Calculated properties

Si dangling bond backed by two Si and one Ge near the SiO2/Si0.5Ge0.5(001) interface, with the Si0.5Ge0.5 strained to Si, 0.8 Å into the Si0.5Ge0.5 from interface 2, total charge 0, reaction: Si• + HCl → Si-Cl + H | LC-ωPBE (remark: one path at one site in one model; a route with other bond changes is lower; the released atom ends up bonded, not free; not checked against measurements) | saddle-point energy relative to the neutral dangling bond and HCl at infinite separation: 2.21 eV